pristine Ru(0001), reaction RuCp2 → C10H9Ru* + H* (by C-H scission; RuCp2 = bis(cyclopentadienyl)ruthenium) at a full inhibitor layer of acetic acid (bound by AcOH → C2H3O2* + ½ H2; 7.6 per nm²), less one molecule per cell,, lateral cell area 1.57 nm², under 10 Pa of gas by transition-state theory on optB88-vdW//r²SCAN+rVV10 (remark: not checked against measurements; assumes that the H is carried off; with estimated vibrations) → log10 of the net rate per site in s⁻¹ at 150 °C, ignoring competing reactions -27.9, log10 of the net rate per site in s⁻¹ at 250 °C, ignoring competing reactions -22.7, log10 of the net rate per site in s⁻¹ at 350 °C, ignoring competing reactions -19.1